Calculated properties

Within SCAN, K2PdH3Cl (space group Amm2) is found to have a heat of formation of -0.74 eV per atom.